Calculated properties

Q: What does r²SCAN+rVV10 give for Ca2Cu2Li in Cmmm?
A: The formation energy per atom is 0.0 eV/atom.

Task: estimate the r²SCAN+rVV10 result for Mg2N3Nb in C2/c.
Answer: incompressibility 158 GPa